Task: estimate the r²SCAN+rVV10, from the optical spectrum result for SrAu4Zn (P-6m2).
Answer: free-carrier plasma frequency ω_p 6.15 eV

Task: estimate the a learned potential, which relaxed it where DFT didn't result for tetragonal MoTi₂Ge₂ (P4/mbm).
Answer: relaxed volume (MLIP only) 15.46 Å^3/atom, formation energy E_f from a purely MLIP-based relaxation -0.555 eV/atom and energy above hull after MLIP-only relaxation -14 meV atom⁻¹